Q: What does PBEsol+DMFT give for SnMnNa2S4 (#82) (ε_biax = +1% in the (001) plane)?
A: The computed band gap is 2.3 eV.
Experimentally, unstrained NaSn0.5Mn0.5S2 (alloy, trigonal, R-3m) has a band gap of 0.7 eV.

Task: estimate the DFT-PBEsol result for AlZr3 (#59).
Answer: total EPC strength λ 0.634 and electronic mean free path at room temperature 2.130 nm